formula & space group & system & functional & mean distance to the nearest neighbour [Å] & distance between the film's outermost nuclei [Å] & shortest distance between two atoms [Å] \\
\hline
LaIr$_2$B$_2$C & I4/mmm & (100) slab, t$_{film}$ = 3.8 Å & DFT (r2SCAN) & 1.870 & 1.832 & 1.483 \\
ZrTiC & C2/m & (110) surface, 12.2 Å film & DFT (r2SCAN) & 2.132 & 11.30 & 2.021 \\